Q: What does r2SCAN give for rhombohedral Ba2NiLi in R3m, No. 160 (remark: without LO-TO splitting)?
A: The highest zone-center phonon is 313 cm-1.

Q: What does PET-OMAD-S (machine-learned potential) give for CdSnPAs in I212121 (-1% biaxial strain in the (100) plane) (remark: without LO-TO splitting)?
A: The highest zone-center phonon is 324 cm-1.

Q: What does CHGNet 0.3.0 (machine-learned potential) give for trigonal NiCu2 in P-3m1, No. 164 (under uniaxial strain of +2.25% in the [11-20] direction, other dimensions fixed) (remark: without LO-TO splitting)?
A: The highest zone-center phonon is 196 cm-1.

Q: What does HISS give for Rh5Cu in P4/mmm (at 16 GPa) (remark: without LO-TO splitting)?
A: The highest zone-center phonon is 298 cm-1.

Q: What does PBEsol give for tetragonal K4TlF5 in I4, No. 79 (remark: without LO-TO splitting)?
A: The highest zone-center phonon is 223 cm-1.

Task: estimate the PET-MAD-S 1.6 (machine-learned potential) result for trigonal B5AlP4As2 in P3m1, No. 156 (remark: without LO-TO splitting).
Answer: highest zone-center phonon 825 cm-1

Task: estimate the r2SCAN result for L10 VPt (under biaxial strain of +3% in the (100) plane) (remark: without LO-TO splitting).
Answer: highest zone-center phonon 190 cm-1

Q: What does r2SCAN give for ScSi2 in P6/mmm (remark: without LO-TO splitting)?
A: The highest zone-center phonon is 453 cm-1.

Task: estimate the PET-OMat-S (machine-learned potential) result for tetragonal Ag2CdGeS4 in I-42m, No. 121 (under uniaxial strain of -1% in the [100] direction) (remark: without LO-TO splitting).
Answer: highest zone-center phonon 346 cm-1

Q: What does PET-OMAD-S (machine-learned potential) give for ScAlN2 in P4/nmm (at 3 GPa) (remark: without LO-TO splitting)?
A: The highest zone-center phonon is 776 cm-1.

Task: estimate the MACE-MPA-0 (machine-learned potential) result for tetragonal Sr4NiAu in P4/mmm, No. 123 (remark: without LO-TO splitting).
Answer: highest zone-center phonon 122 cm-1

Q: What does PBEsol give for tetragonal Hf2Ti2C3 in I4/mmm, No. 139 (remark: without LO-TO splitting)?
A: The highest zone-center phonon is 756 cm-1.

Task: estimate the PBEsol result for MgSc2Pt2 in Immm (remark: without LO-TO splitting).
Answer: highest zone-center phonon 360 cm-1

Task: estimate the r2SCAN result for tetragonal Mg4Mn4Si3Ge in I4mm, No. 107 (remark: not the ground state; doubtful: the cells may be in different spin or electronic states, so their differences needn't come from the stated change; without LO-TO splitting).
Answer: highest zone-center phonon 356 cm-1

Task: estimate the PET-MAD-S 1.6 (machine-learned potential) result for PtPb2 in Fm-3m (on the lattice of PtIn2) (remark: without LO-TO splitting).
Answer: highest zone-center phonon 151 cm-1

Q: What does PBEsol give for trigonal InAu2ZnAl in P3m1, No. 156 (remark: without LO-TO splitting)?
A: The highest zone-center phonon is 264 cm-1.

Task: estimate the rVV10 result for MgMoO4 in Cmcm (remark: without LO-TO splitting).
Answer: highest zone-center phonon 925 cm-1

Q: What does r2SCAN give for tetragonal La5YAu4Ga2 in I4mm, No. 107 (remark: without LO-TO splitting)?
A: The highest zone-center phonon is 156 cm-1.

Experiment gives PbTiO3 (tetragonal, P4mm) a highest zone-centre phonon of 794 cm⁻¹ (single crystal, A1(LO3) mode, Raman).
Task: estimate the PBEsol result for rhombohedral PbTiO3 in R3m, No. 160 (remark: doubtful: two programs disagree under PBEsol; without LO-TO splitting).
Answer: highest zone-center phonon 566 cm-1

Task: estimate the rVV10 result for tetragonal GaPSe4 in P-42c, No. 112 (under 0.5 GPa pressure) (remark: without LO-TO splitting).
Answer: highest zone-center phonon 407 cm-1

Q: What does BEEF-vdW give for cubic Y3GaO in Pm-3m, No. 221 (remark: without LO-TO splitting)?
A: The highest zone-center phonon is 415 cm-1.

Q: What does PBEsol give for Na2ScAsS4 in P2/m (on the lattice of Na2ScSbS4) (remark: without LO-TO splitting)?
A: The highest zone-center phonon is 296 cm-1.

Task: estimate the PET-OMat-S (machine-learned potential) result for cubic Mo6RuCo in Pm-3, No. 200 (remark: without LO-TO splitting).
Answer: highest zone-center phonon 275 cm-1

Task: estimate the PBEsol result for rhombohedral GaAlN2 in R-3m, No. 166 (under 6 GPa pressure) (remark: without LO-TO splitting).
Answer: highest zone-center phonon 705 cm-1

Task: estimate the r2SCAN result for orthorhombic YAl2N3 in Imm2, No. 44 (remark: without LO-TO splitting).
Answer: highest zone-center phonon 715 cm-1

Q: What does r2SCAN give for cubic Hg7Sn in Fm-3m, No. 225 (remark: without LO-TO splitting)?
A: The highest zone-center phonon is 80 cm-1.

Q: What does SevenNet-l3i5 (machine-learned potential) give for Mg2CdN2 in C2/m (on the lattice of Mg2ZnN2) (remark: without LO-TO splitting)?
A: The highest zone-center phonon is 676 cm-1.

Q: What does SevenNet-l3i5 (machine-learned potential) give for tetragonal Sr2ZnS2F2 in P-4m2, No. 115 (remark: without LO-TO splitting)?
A: The highest zone-center phonon is 324 cm-1.

Q: What does PBEsol give for orthorhombic Pb5Si3 in Amm2, No. 38 (remark: without LO-TO splitting)?
A: The highest zone-center phonon is 445 cm-1.

Q: What does HSE06 give for monoclinic Ag3As11 in Cm, No. 8 (under biaxial strain of +1% in the (001) plane) (remark: without LO-TO splitting)?
A: The highest zone-center phonon is 280 cm-1.

Task: estimate the HSE06 result for tetragonal Hf3Mn2Pd in P4/mmm, No. 123 (remark: without LO-TO splitting).
Answer: highest zone-center phonon 274 cm-1

Q: What does Stillinger-Weber (force field) give for trigonal Cd3Zn3S2Se4 in P3m1, No. 156 (under uniaxial strain of +1.6% in the [1-100] direction) (remark: without LO-TO splitting)?
A: The highest zone-center phonon is 417 cm-1.